Computed values

Calculations on Sb substituting for Ge (9-fold site) in Sr5Ge3 in I4/mcm (1 in 12) with MACE-MPA-0 (machine-learned potential) yield a ΔE_sub of -0.6 eV. Calculations on P substituting for S (site 3 of 4) in NbS2 in P-6m2 (1 in 24) with MACE-MPA-0 (machine-learned potential) (remark: doubtful: it includes the strain energy of another functional's geometry) yield a ΔE_sub of 2.3 eV. With r2SCAN+SOC, we obtain for Si at the Ga position (SiGa) (next to 4 As) in In2GaAs2Sb in #25 (substitution level 1/4) (remark: doubtful: it includes the strain energy of another functional's geometry) a ΔE_sub of 1.4 eV. With DFT (r2SCAN), we obtain for Na at the Ba position (NaBa) in Ba2LaRuO6 in #2 (substitution level 1/6) (remark: not the ground state) a ΔE_sub of 4.4 eV.